Calculated properties

According to r2SCAN+rVV10, a surface O atom (bonded to 3 Zr, and to Zr of the adsorbate; 1.0 Å below the adsorbate-free surface's top heavy atom) beside the adsorbed product of the step O-Zr(C5H5)(NMe2)2* → O-ZrH(C5H5)(NMe2)* + MeN=CH2 (earlier: ZrCp(NMe2)3 binds at O-H and loses NMe2 as HNMe2) on ZrO$_2$($\bar{1}$11) (monoclinic, hydroxylated, bridging OH at 4.5 nm⁻²) (at a coverage of 0.75/nm²) (remark: the product may have lower forms) has a shortest O–Zr bond length of 2.19 angstrom, a maximum bond distance r$_{max}$(O–Zr) of 2.35 angstrom and an O–Zr bond length to the adsorbate of 2.14 angstrom. According to PBEsol on HSE06 geometries, a magnesium–silicon defect pair (MgB–SiB) in hexagonal BN (at the measured lattice, charge +1, spin 1/2, about C1 symmetry, nucleus: N with 2 B at 1.43 to 1.44 Å and 1 Mg at 2.00 Å, with the most spin) has an isotropic ¹⁴N hfcc of 32.4 MHz, an axial part b of the ¹⁴N hyperfine interaction (A∥ = a$_{iso}$ + 2b) of 27.5 MHz, a C$_Q$(¹⁴N) of 2.87 MHz and a Voronoi spin population of the atom of 0.535 electrons. According to RPBE//rev-vdW-DF2, the reaction Ti(N(CH3)2)3(Cp)* → Ti(N(CH3)2)2(Cp)* + N(CH3)2* on Si-terminated C54-TiSi2(111) precovered with 13.2 H per nm² (slab cell with a surface area of 1.82 nm²) (remark: the surface itself rearranges; the layer rearranges into a lower form than its reference; counts from the reactant's rearranged layer; the top may be too high, as its layer is in a higher form than the reactant's; the search may have missed a lower arrangement of the layer; may include a further rebuilding of the surface; the reactant is unbound in this method, so this means little) has an E$_a$ from the adsorbed reactant of 1.50 eV. According to HSE06 on r2SCAN+rVV10 geometries, an isolated slab with 8 metal-atom layers built from bulk P42/nmc Hf$_{0.5}$Zr$_{0.5}$O$_2$ in the (100) orientation (indexed on a 3.6 × 3.6 × 5.2 Å cell, Hf and Zr in alternate planes, with 1 × (3 O replaced by 2 N) on each face per 37 Å² cell) (remark: not checked against measurements) has a relative energy of the parent bulk polymorph, referenced to bulk monoclinic P21/c of 124.3 meV per cation.